Within DD-RSH-CAM, a neutral Ti-on-Sc antisite defect (Ti_Sc) (site 2 of 4) in TiHfSc4O10 (space group Cm, #8) (calculated in a cell of 48 atoms) (remark: doubtful) is found to have a calculated widest gap near the Fermi level of 3.528 eV. Substitutional Pb on the Sb site (Pb_Sb) in SbTeSe (space group C2/m, #12) (substitution level 1/12) was studied in DFT-HSE06, where its calculated widest gap near the Fermi level equals 0.432 eV and its calculated gap between filled and empty levels equals 0.000 eV. Within r²SCAN+rVV10, RbNaPtAs2 (space group Cmcm) is found to have a calculated widest gap near the Fermi level of 0.465 eV and a calculated gap between filled and empty levels of 0.465 eV. Within WC, substitutional P on the Ge site (P_Ge) (site 1 of 3) in Ni2Pt3Ti5Ge5 (space group C2, #5) (substitution level 1/10) is found to have a calculated widest gap near the Fermi level of 0.667 eV and a calculated gap between filled and empty levels of 0.000 eV. Within DFT-HSE06, Rb2As2SSe3 (space group P1, #1) is found to have a calculated widest gap near the Fermi level of 2.313 eV and a calculated gap between filled and empty levels of 2.313 eV. A neutral vacancy on the Te sublattice (V_Te) (site 2 of 3) in Zn3Mg2S2Te3 (space group Cm, #8) (calculated in a cell of 30 atoms) was studied in DFT-HSE06, where its calculated widest gap near the Fermi level equals 1.357 eV and its calculated gap between filled and empty levels equals 1.357 eV. Within PBE0, CaB2S4 (space group Cccm, #66) is found to have a calculated widest gap near the Fermi level of 4.022 eV and a calculated gap between filled and empty levels of 4.022 eV. CdI2-type SnSe2 was studied in HSEsol, where its calculated widest gap near the Fermi level equals 1.220 eV and its calculated gap between filled and empty levels equals 1.220 eV. Experiment gives it a band gap of 0.97 eV (trigonal). scheelite WSrO4 (space group I41/a, #88) was studied in TASK, where its calculated widest gap near the Fermi level equals 5.637 eV and its calculated gap between filled and empty levels equals 5.637 eV. stannite ZnCu2SiTe4 was studied in DD-RSH-CAM, where its calculated widest gap near the Fermi level equals 1.119 eV and its calculated gap between filled and empty levels equals 1.119 eV. As measured, it has a band gap of 1.47 eV (stannite, 300 K, direct). Cs2LiMnH6 (space group P-3) was studied in DFT-HSE06 (remark: doubtful), where its calculated widest gap near the Fermi level equals 2.812 eV. PdRb3F5 (space group P4/mbm, #127) was studied in DFT-PBEsol, where its calculated widest gap near the Fermi level equals 2.312 eV and its calculated gap between filled and empty levels equals 2.312 eV. AlNaF4 (space group P21/m, #11) was studied in PBEsol+U, where its calculated widest gap near the Fermi level equals 6.681 eV and its calculated gap between filled and empty levels equals 6.681 eV. Within DFT-r2SCAN, substitutional Bi on the Hf site (Bi_Hf) in cubic Hf3N4 (space group I-43d, #220) (substitution level 1/12) is found to have a calculated widest gap near the Fermi level of 0.521 eV and a calculated gap between filled and empty levels of 0.000 eV. In experiments on undoped Hf3N4 (cubic Th3P4 type, I-43d), the band gap is 1.8 eV (nearly direct; spectroscopy combined with theory, soft X-ray spectroscopy). AgZn3GaS5 (space group P1) was studied in DD-PBE0, where its calculated widest gap near the Fermi level equals 2.968 eV and its calculated gap between filled and empty levels equals 2.968 eV. Within DFT-r2SCAN, substitutional Rb on the Ba site (Rb_Ba) (site 3 of 3) in γ-Ta2Ba4O9 (space group P63/m, #176) (substitution level 1/8) is found to have a calculated widest gap near the Fermi level of 4.448 eV and a calculated gap between filled and empty levels of 0.072 eV. ZnAg2SiO4 (space group Pc, #7) was studied in MVS, where its calculated widest gap near the Fermi level equals 1.221 eV and its calculated gap between filled and empty levels equals 1.221 eV. ZrGe2Si3N8 (space group Imm2, #44) was studied in DFT (LDA), where its calculated widest gap near the Fermi level equals 1.885 eV and its calculated gap between filled and empty levels equals 1.885 eV. Within DSH, a neutral vacancy on the O sublattice (V_O) (site 1 of 4) in Pb2UTeO8 (space group P21/c, #14) (calculated in a cell of 24 atoms) is found to have a calculated widest gap near the Fermi level of 3.755 eV and a calculated gap between filled and empty levels of 3.755 eV. Within DFT-HSE06, a neutral Ra-on-Cd antisite defect (Ra_Cd) in CdRaSbF (space group P4/nmm, #129) (calculated in a cell of 32 atoms) is found to have a calculated widest gap near the Fermi level of 1.050 eV and a calculated gap between filled and empty levels of 1.050 eV. Substitutional Mn on the Cu site (Mn_Cu) in chalcopyrite GaCuTe2 (space group I-42d, #122) (substitution level 1/8) was studied in HISS (remark: doubtful: the moment doesn't fit the electron count, so bands are partly filled on this k-mesh), where its calculated widest gap near the Fermi level equals 1.553 eV, its calculated gap between filled and empty levels equals 0.000 eV, its net spin moment of the cell equals 4.281 μB and its largest spin moment on one atom equals 4.583 μB. When undoped GaCuTe2 (chalcopyrite, I-42d) is measured, the band gap is 1.23 eV. Within DFT-HSE06, substitutional Mo on the Nb site (Mo_Nb) in NbRb2SeCl5 (space group I4mm, #107) (substitution level 1/4) is found to have a calculated widest gap near the Fermi level of 2.227 eV, a calculated gap between filled and empty levels of 2.227 eV, a net spin moment of the cell of 1 μB and a largest spin moment on one atom of 1.106 μB. Within HLE17, a neutral In-on-As antisite defect (In_As) (next to 4 In) in Al2In3P3As2 (space group Imm2, #44) (calculated in a cell of 30 atoms) is found to have a calculated widest gap near the Fermi level of 0.331 eV and a calculated gap between filled and empty levels of 0.000 eV. Within DFT-PBEsol, substitutional Ag on the Na site (Ag_Na) (5-fold site) in MnNa2P2O7 (space group P-1, #2) (substitution level 1/8) is found to have a calculated widest gap near the Fermi level of 1.907 eV and a calculated gap between filled and empty levels of 1.907 eV.